DFT results

[PBEsol] KICl2 (potassium dichloroiodate) (No. 15), (001) surface, film thickness 17.3 Å: surface energy = 0.06 J/m²
[r²SCAN] RbKSb2S4 (No. 5), (100) surface, film thickness 7.6 Å: surface energy = 0.20 J/m²
[rMS-RPBEl] YAu4 intermetallic (No. 12), (100) surface, film thickness 10.0 Å (remark: doubtful: it includes the strain energy of another functional's geometry): surface energy = 1.19 J/m²
[PET-MAD-S 1.6 (machine-learned potential)] titanium molybdenum gallium carbide (TiMo3Ga2C2) (No. 156), (11-20) surface, film thickness 7.6 Å: surface energy = 2.46 J/m²
[HISS] NbRh5 intermetallic (No. 65), (100) surface, film thickness 5.7 Å (remark: doubtful: it includes the strain energy of another functional's geometry): surface energy = 3.07 J/m²
[r²SCAN] Ag6Al (C2/m), (001) surface, 12.6 Å film: surface energy = 1.11 J/m²
[PBEsol] La2Au2Ga intermetallic (No. 127), (100) surface, film thickness 7.9 Å: surface energy = 1.04 J/m²
[PET-OMAD-S (machine-learned potential)] Ta2Mo intermetallic (No. 12), (100) surface, film thickness 16.0 Å: surface energy = 3.08 J/m²
[HISS] copper mercury indium sulfide (Cu2HgIn2S5) (No. 8), (010) surface, film thickness 5.9 Å (remark: doubtful: it includes the strain energy of another functional's geometry): surface energy = 0.59 J/m²
[mBEEF] gold copper gallium oxide (AuCuGa2O4) (No. 187), (11-20) surface, film thickness 7.5 Å (remark: doubtful: it includes the strain energy of another functional's geometry): surface energy = 0.96 J/m²
[r2SCAN+SOC] Zr2Nb intermetallic (No. 129), (100) surface, film thickness 8.3 Å (remark: doubtful: it includes the strain energy of another functional's geometry): surface energy = 1.83 J/m²
[HSE06] titanium tantalum silicide (Ti2TaSi6) (No. 21), (001) surface, film thickness 13.1 Å (remark: doubtful: it includes the strain energy of another functional's geometry): surface energy = 2.27 J/m²
[MS-PBEl] yttrium scandium nitride (YSc2N3) (No. 129), (100) surface, film thickness 9.8 Å (remark: doubtful: it includes the strain energy of another functional's geometry): surface energy = 2.28 J/m²
[N12] BiSF (No. 186), (11-20) surface, film thickness 6.0 Å (remark: doubtful: it includes the strain energy of another functional's geometry): surface energy = 0.37 J/m²
[SOGGA] WMnFeAl intermetallic (No. 216), (110) surface, film thickness 4.1 Å (remark: doubtful: it includes the strain energy of another functional's geometry): surface energy = 3.07 J/m²
[r2SCAN+rVV10] CaLa2Ni2 intermetallic (No. 65), (100) surface, film thickness 8.3 Å (remark: doubtful: the cells may differ in a second way, such as a distortion that only some of them made, so their differences needn't come from the stated change): surface energy = 0.90 J/m²